Calculated properties

## cubic BAs, Si(B)-Si(B)
DFT-r2SCAN results
(+2/+1) charge transition level above the VBM: 1.08 eV
(+1/0) charge transition level above the VBM: 1.19 eV

## Gd2Cu2Cd (space group P4/mbm), (100) surface, ending in half a plane of Cd over Cu
DFT-r2SCAN results
outward relaxation of surface Cd atoms relative to the slab center: -0.30 Å

## Mg2ZnN2 (space group I4/mmm), Cr(Mg), in equilibrium with the competing phases the host would decompose into
r2SCAN with HSE06 band edges results
remark: further charges may be stable
defect formation enthalpy with the Fermi energy at midgap: 1.02 eV

## Pt0.238Au0.762Al2 (space group Fm-3m), random solid solution
DFT-r2SCAN results
mean first-shell distance R for Au–Al pairs: 2.61 Å
mean first-shell distance R for Pt–Al pairs: 2.55 Å

## CaYAuTe3 (space group P21/m), (10-1) surface, ending in Ca over Te, from the bulk band edges
r2SCAN+rVV10 results
electron affinity: 3.45 eV

## Ba2Ni5Ge4 (space group C2/m), (20-1) surface, ending in Ni over Ba
DFT-r2SCAN results
E_surf: 1.01 J/m²

## K3BAs2(001) slab (space group C2/c), terminated by K over As, from the bulk band edges
DFT-HSE06 results
electron affinity: 0.51 eV

## BaTi4(PO4)6 (space group R-3), (0001) surface, ending in Ti over 3 O, from the bulk band edges
DFT-r2SCAN results
ionization potential: 5.07 eV

## Ta0.5V0.5B2 (space group P6/mmm), random solid solution
DFT-r2SCAN results
volume: 8.5 Å3/atom

## PuRu3B2(11-20) slab (space group P6/mmm), terminated by a half layer of Ru over PuRuB2
DFT-r2SCAN results
outward relaxation of surface Ru atoms relative to the slab center: -0.20 Å

## LiAuS(111) slab (space group Fddd), terminated by a half layer of Au over Li
DFT-r2SCAN results
outward relaxation of surface Au atoms relative to the slab center: -1.14 Å

## L12-ordered Fe3Pt(111) slab, terminated by Fe3Pt over Fe3Pt
DFT-r2SCAN results
local moment on the iron atoms nearest the surface: 3.25 μ_B
local moment on the platinum atoms nearest the surface: 0.40 μ_B